{"compound": "AgRhS2", "space_group": "R-3m, No. 166", "method": "PBEsol", "me* [m₀]": 0.27}
{"compound": "LaPdSiN", "space_group": "P4/nmm, No. 129", "method": "r2SCAN+SOC", "heat of formation [eV/atom]": -1.26}
{"compound": "MgIn3Ga2O8", "space_group": "Imm2, No. 44", "method": "r2SCAN+D4", "average DOS within approximately ±0.4 eV of the Fermi level [states/eV per atom]": 0.093, "energy relative to the composition-weighted average of MgGa5O8 and MgIn5O8 in their F-43m forms [meV per atom]": 18.09}
{"compound": "InGa6P4Sb3", "space_group": "Cm, No. 8", "system": "constrained to the InGa6As4Sb3 lattice", "method": "PBEsol", "lowest zone-centre optic mode frequency (negative when imaginary) [cm^-1]": 39.64}